According to r2SCAN+rVV10, δ-NbN(100) deposited on α-Ti<sub>2</sub>Se(100) has a work of separation of 2.42 J m-2, a d<sub>min</sub> (film–substrate) of 1.95 Å and a CPD of -0.851 eV.

According to r2SCAN+rVV10, β-W(100) deposited on cubic Ni<sub>3</sub>Ge(100) has a work of separation of 6.50 J m-2, a d<sub>min</sub> (film–substrate) of 2.40 Å and a CPD of 0.124 eV.

At the r2SCAN+rVV10 level, cubic CuBr(110) deposited on cubic Si(110) shows a work of separation of 1.35 J m-2, a d<sub>min</sub> (film–substrate) of 2.20 Å and a potential step due to the interface dipole of -0.489 eV.

According to r2SCAN+rVV10, sillenite Bi<sub>12</sub>SiO<sub>20</sub>(100) deposited on cubic KBr(100) has a work of separation of 0.394 J m-2, a d<sub>min</sub> (film–substrate) of 2.57 Å and a potential step due to the interface dipole of 0.143 eV.

According to r2SCAN+rVV10, hexagonal Co(0001) deposited on tetragonal BaNb<sub>7</sub>O<sub>9</sub>(001) has a work of separation of 1.38 J m-2, a d<sub>min</sub> (film–substrate) of 2.70 Å and a CPD of 2.05 eV.

According to r2SCAN+rVV10, orthorhombic PtSi(100) deposited on rock-salt MgO(100), lattice match 2 (remark: this method failed a lab check: work of separation) has a work of separation of 1.28 J m-2.

At the r2SCAN+rVV10 level, cubic CeO<sub>2</sub>(111) deposited on hexagonal Si<sub>3</sub>N<sub>4</sub>(0001) shows a work of separation of 3.02 J m-2, a d<sub>min</sub> (film–substrate) of 1.66 Å and a potential step due to the interface dipole of -1.53 eV.

At the r2SCAN+rVV10 level, hexagonal BN(0001) deposited on rhombohedral Ga<sub>2</sub>O<sub>3</sub>(0001) shows a work of separation of 0.552 J m-2, a d<sub>min</sub> (film–substrate) of 2.53 Å and a potential step due to the interface dipole of -1.44 eV.

According to r2SCAN+rVV10, cubic KBr(100) deposited on tetragonal CdZnTe<sub>2</sub>(100) [zincblende (110)] has a work of separation of 0.180 J m-2, a d<sub>min</sub> (film–substrate) of 2.90 Å and a potential step due to the interface dipole of -0.803 eV.

According to r2SCAN+rVV10, R-3c LaAlO3(11-20) on Fdd2 Au2O3(010) has a work of separation of 2.40 J m-2, a d<sub>min</sub> (film–substrate) of 1.98 Å and a potential step due to the interface dipole of -0.647 eV.

At the r2SCAN+rVV10 level, trigonal SnS<sub>2</sub>(0001) deposited on monoclinic ZnV<sub>2</sub>O<sub>6</sub>(201) shows a work of separation of 0.220 J m-2, a d<sub>min</sub> (film–substrate) of 2.95 Å and a potential step due to the interface dipole of -0.0705 eV.

At the r2SCAN+rVV10 level, cubic InSb(100) deposited on L-Mg<sub>2</sub>NF(001) shows a work of separation of 0.634 J m-2, a d<sub>min</sub> (film–substrate) of 2.28 Å and a potential step due to the interface dipole of 1.40 eV.

According to r2SCAN+rVV10, orthorhombic K<sub>2</sub>PtS<sub>2</sub>(001) deposited on cubic C(100) has a work of separation of 0.476 J m-2, a d<sub>min</sub> (film–substrate) of 3.05 Å and a potential step due to the interface dipole of -2.33 eV.

At the r2SCAN+rVV10 level, P-6m2 NbN(10-10) on P63mc AlN(10-10) (remark: this method failed a lab check: work of separation) shows a work of separation of 1.35 J m-2.

At the r2SCAN+rVV10 level, I-42m Cu2CdSnS4(001) on Fm-3m CaF2(110) shows a work of separation of 0.446 J m-2, a d<sub>min</sub> (film–substrate) of 2.14 Å and a potential step due to the interface dipole of 1.18 eV.

At the r2SCAN+rVV10 level, cubic Gd<sub>2</sub>O<sub>3</sub>(110) deposited on cubic Mg<sub>2</sub>Ge(110) shows a work of separation of 1.19 J m-2, a d<sub>min</sub> (film–substrate) of 1.97 Å and a potential step due to the interface dipole of -2.21 eV.